Calculated properties

With HSE06 (relaxed in HSE06), we obtain for amorphous InGaZnO<sub>4</sub> with one O atom replaced by N (at an O site originally bonded to Ga at 1.83 Å, In at 2.11 Å, In at 2.18 Å, In at 2.27 Å) (remark: a learned potential made the glass; not checked against measurements, and a related check on crystals missed; one site in one model) an effective U parameter (correlation energy) of -0.64 eV.